Computed values

According to HSE06@PBE, a neutral missing selenium atom (v_Se) (site 4 of 4) in monoclinic Cd3SSe2 in #8 (24-atom host supercell) has a calculated widest gap near the Fermi level of 1.972 eV and a calculated gap between filled and empty levels of 1.972 eV.